Calculated properties

Ti5CN4 in I4/mmm by HSE12s => computed band-gap energy 0.0 eV